{"compound": "PbMn2Br6", "space_group": "C2/m, #12", "method": "rVV10", "volume per atom [Å³/atom]": 30.1}
{"compound": "Au12Cu3Zn", "space_group": "P4/mmm, #123", "method": "r2SCAN+SOC", "ΔH_f [eV atom⁻¹]": -0.06}
{"compound": "Mg2VRh5B2", "space_group": "P4/mbm, #127", "system": "Ti on the vanadium site, 1 in 4", "method": "r²SCAN", "substitution energy [eV]": -1.04}
{"compound": "Cs2HfBr2Cl3I", "space_group": "Fmm2, #42", "method": "GGA-PBEsol", "remark": "doubtful", "electron effective mass [m_e]": 1.36}
{"compound": "Nb2VMo", "space_group": "F-43m, #216", "method": "r²SCAN", "volume per atom [Å³/atom]": 16.1}
{"compound": "Hf3SSe3Te2", "space_group": "P3m1, #156", "method": "rev-vdW-DF2", "density of states within about 0.4 eV of the Fermi energy [states/eV per atom]": 0.209}
{"compound": "L12 MnNi3", "system": "Si on the Ni site, 1 in 24", "method": "r²SCAN", "remark": "doubtful", "cell spin magnetic moment [Bohr magnetons]": 42.65}
{"compound": "CdZn3S2Te2", "space_group": "P3m1", "system": "(11-20) surface, 6.2 Å film", "method": "GGA-PBEsol", "γ_surf [J/m2]": 0.33}
{"compound": "ZrCuAl", "space_group": "P-6m2, #187", "method": "r2SCAN-L", "remark": "doubtful: it includes the strain energy of another functional's geometry", "ΔH_f [eV atom⁻¹]": -0.41}
{"compound": "(10-10)-oriented Ba2NF surface", "space_group": "R-3m, #166", "system": "8.0 Å film", "method": "r²SCAN", "work function [eV]": 1.75}
{"compound": "(11-20)-oriented HfNbWC3 surface", "space_group": "P3m1, #156", "system": "6.3 Å film", "method": "vdW-DF2", "calculated E_gap [eV]": 0.00}
{"compound": "Y2FeC4", "space_group": "Ibam, #72", "method": "r²SCAN", "density of states within about 0.4 eV of the Fermi energy [states/eV per atom]": 0.172}